{"compound": "AlB2-type HfB₂", "system": "uniaxial [0001] strain of +1.5%", "method": "PBE", "density of states within about 0.2 eV of the Fermi energy [states/eV per atom]": 0.095, "energy relative to the unstrained structure [meV atom⁻¹]": 2.605, "σ_uniaxial (tensile > 0) [GPa]": 5.852}
{"compound": "PdPtSbBi", "space_group": "P3m1, No. 156", "method": "PBEsol", "density of states within about 0.2 eV of the Fermi energy [states/eV per atom]": 0.553, "Fermi-surface average of v_F [10⁵ m/s]": 7.017}
{"compound": "WOs2Al", "space_group": "Fm-3m", "method": "PBE", "density of states within about 0.2 eV of the Fermi energy [states/eV per atom]": 0.711, "Fermi-surface average of v_F [10⁵ m/s]": 3.314}
{"compound": "ruthenium palladium nickel germanide RuPd₂NiGe₂", "space_group": "P4̄m2, No. 115", "method": "WC", "density of states within about 0.2 eV of the Fermi energy [states/eV per atom]": 0.786}